{"compound": "Rb4BeP2", "system": "thin (11-20)-oriented layer, about 9 Å thick, orientation given in the ordered crystal's axes, with cadmium in place of the outermost beryllium", "method": "r²SCAN", "calculated Eg (direct) [eV]": 0.679}
{"compound": "BaCuO4", "space_group": "P-1, #2", "method": "HSE", "calculated Eg (direct) [eV]": 2.212}
{"compound": "Pb3SeTe2", "space_group": "Pmmn, #59", "method": "HSE", "calculated Eg (direct) [eV]": 0.990}
{"compound": "NaLi2LaP2", "space_group": "P-3m1", "system": "(10-10) surface, 11.1 Å film", "method": "HSE", "calculated Eg (direct) [eV]": 1.361}
{"compound": "In2TeSe", "space_group": "P-3m1", "method": "HSEsol", "calculated Eg (direct) [eV]": 0.849}
{"compound": "NaO (100)", "space_group": "Immm, #71", "system": "d_slab = 12.5 Å", "method": "HSEsol", "calculated Eg (direct) [eV]": 3.110}
{"compound": "In2TiO3", "space_group": "Pnma, #62", "method": "HSE", "calculated Eg (direct) [eV]": 1.748}
{"compound": "Li5CuO4", "space_group": "C2/m", "system": "(100) surface, 8.9 Å film", "method": "TM", "calculated Eg (direct) [eV]": 1.059}